Task: estimate the GGA-PBEsol result for Sc7InO12 [Pm].
Answer: mean electronic relative permittivity 5.631 and long-wavelength refractive index (mean over directions) 2.373

Q: What does r²SCAN give for HfAg<sub>2</sub>LiNaS<sub>4</sub> [P-42m]?
A: The mean electronic relative permittivity is 4.096, the long-wavelength refractive index (mean over directions) is 2.024 and the birefringence (extraordinary less ordinary index) is -0.177.

Task: estimate the r2SCAN+D3(BJ) result for ZnTa2O6 [P42/mnm] (-1.5% uniaxial strain along [001]).
Answer: mean electronic relative permittivity 5.091, long-wavelength refractive index (mean over directions) 2.256 and birefringence (extraordinary less ordinary index) 0.072

Task: estimate the GGA-PBEsol result for Ba<sub>2</sub>SbBr [R-3m] (remark: doubtful).
Answer: mean electronic relative permittivity 7.254 and long-wavelength refractive index (mean over directions) 2.693

Task: estimate the r2SCAN+D3(BJ)-ATM result for LaNaSe<sub>2</sub> [R-3m].
Answer: mean electronic relative permittivity 5.302, long-wavelength refractive index (mean over directions) 2.303 and birefringence (extraordinary less ordinary index) -0.265

Q: What does GGA-PBEsol give for Mg2HgZnTe4 [Pmm2] (-0.8% biaxial strain in the (100) plane) (remark: doubtful)?
A: The mean electronic relative permittivity is 8.155 and the long-wavelength refractive index (mean over directions) is 2.856.

Q: What does r2SCAN+D3(BJ) give for CdSnGeZnO<sub>4</sub> [Pm] (remark: doubtful)?
A: The mean electronic relative permittivity is 8.332 and the long-wavelength refractive index (mean over directions) is 2.887.

Q: What does GGA-PBEsol give for Pb<sub>4</sub>CaSe<sub>5</sub> [I4/m] (remark: doubtful)?
A: The mean electronic relative permittivity is 16.41 and the long-wavelength refractive index (mean over directions) is 4.051.